Simulation summary

Crystal & Symmetry & Functional & Remark & Mixing energy relative to AlB$_{3}$PAs$_{3}$ and AlB$_{3}$PSb$_{3}$ in the Pm structure [meV atom⁻¹] \\
\hline
AlB$_{3}$PSb$_{2}$As & Pm & r2SCAN meta-GGA & doubtful: the cell and its end members may not have kept one structure & -52.56 \\
AlB$_{3}$PSbAs$_{2}$ & Cm & optPBE-vdW & doubtful: it includes the strain energy of another functional's geometry & -3.735 \\